{"formula": "GaCo3Zr2", "sg": "P63/mmc, #194", "xc": "r2SCAN meta-GGA", "mean Co spin magnetic moment including the spin polarization it induces [μ_B]": 1.08}
{"formula": "3R-NiAgO2", "xc": "r2SCAN meta-GGA", "mean Ni spin magnetic moment including the spin polarization it induces [μ_B]": 1}
{"formula": "NbSI", "sg": "F-43m, #216", "xc": "r2SCAN meta-GGA", "mean Nb spin magnetic moment including the spin polarization it induces [μ_B]": 0.50}
{"formula": "Zr2Sc2Y", "sg": "P4/mbm, #127", "xc": "r2SCAN meta-GGA", "mean Zr spin magnetic moment including the spin polarization it induces [μ_B]": 0.57}
{"formula": "LaTiP2O8", "sg": "C2, #5", "xc": "r2SCAN+U", "mean Ti spin magnetic moment including the spin polarization it induces [μ_B]": 1}
{"formula": "TiFeLaBaO6", "sg": "F-43m, #216", "xc": "r2SCAN+U", "mean Fe spin magnetic moment including the spin polarization it induces [μ_B]": 5}
{"formula": "SrAgC2O6", "sg": "C2/c, #15", "xc": "r2SCAN meta-GGA", "mean Ag spin magnetic moment including the spin polarization it induces [μ_B]": 0.90}
{"formula": "CrMn2Na2O6", "sg": "C2, #5", "xc": "r2SCAN+U", "mean Cr spin magnetic moment including the spin polarization it induces [μ_B]": 3}
{"formula": "Rb2AgCrS4", "sg": "Fddd", "xc": "r2SCAN+rVV10", "mean Cr spin magnetic moment including the spin polarization it induces [μ_B]": 1}
{"formula": "MnLuRbTe3", "sg": "Cmcm, #63", "xc": "r2SCAN meta-GGA", "mean Mn spin magnetic moment including the spin polarization it induces [μ_B]": 4.89}
{"formula": "ZrCr2Sr3O9", "sg": "C2, #5", "xc": "r2SCAN+U", "mean Cr spin magnetic moment including the spin polarization it induces [μ_B]": 2}
{"formula": "Mg2RhIr5B2", "sg": "P4/mbm", "xc": "r2SCAN meta-GGA", "mean Rh spin magnetic moment including the spin polarization it induces [μ_B]": 0.98}
{"formula": "double perovskite NbGdBa2O6", "sg": "I4/m, #87", "xc": "r2SCAN meta-GGA", "mean Gd spin magnetic moment including the spin polarization it induces [μ_B]": 7}
{"formula": "BaMnBiF", "sg": "P4/nmm", "xc": "r2SCAN meta-GGA", "mean Mn spin magnetic moment including the spin polarization it induces [μ_B]": 4.68}
{"formula": "RuPtYBa3O9", "sg": "C2/m, #12", "xc": "r2SCAN meta-GGA", "mean Ru spin magnetic moment including the spin polarization it induces [μ_B]": 2.91}
{"formula": "FeTlO3", "sg": "Pnma, #62", "xc": "r2SCAN meta-GGA", "mean Fe spin magnetic moment including the spin polarization it induces [μ_B]": 4.74}
{"formula": "BaAcMnO4", "sg": "I4mm", "xc": "r2SCAN meta-GGA", "mean Mn spin magnetic moment including the spin polarization it induces [μ_B]": 3.98}
{"formula": "RuTmF7", "sg": "P21/m, #11", "xc": "r2SCAN meta-GGA", "mean Ru spin magnetic moment including the spin polarization it induces [μ_B]": 2}
{"formula": "AgLaBa2", "sg": "P4mm, #99", "xc": "r2SCAN meta-GGA", "remark": "With all its spins parallel, the crystal lies 10 meV per spin above this order in r2SCAN, which is far more than in the model. So its spins don't follow the model, and none of these values can be relied on", "mean La spin magnetic moment including the spin polarization it induces [μ_B]": 1.74}
{"formula": "VTe3", "sg": "Cmcm, #63", "xc": "r2SCAN meta-GGA", "mean V spin magnetic moment including the spin polarization it induces [μ_B]": 0.69}
{"formula": "Ni2S3", "sg": "R-3c, #167", "xc": "r2SCAN meta-GGA", "remark": "With all its spins parallel, the crystal lies 9.3 meV per spin above this order in r2SCAN, which is far less than in the model. So its spins don't follow the model, and none of these values can be relied on", "mean Ni spin magnetic moment including the spin polarization it induces [μ_B]": 0.56}
{"formula": "Cr3LiFr2F12", "sg": "R-3m, #166", "xc": "r2SCAN+U", "mean Cr spin magnetic moment including the spin polarization it induces [μ_B]": 3}
{"formula": "Cu2Ba3O6", "sg": "I4/mmm, #139", "xc": "r2SCAN meta-GGA", "mean Cu spin magnetic moment including the spin polarization it induces [μ_B]": 1.51}
{"formula": "HfFe2Al5", "sg": "I4/mmm", "xc": "r2SCAN meta-GGA", "mean Fe spin magnetic moment including the spin polarization it induces [μ_B]": 2.26}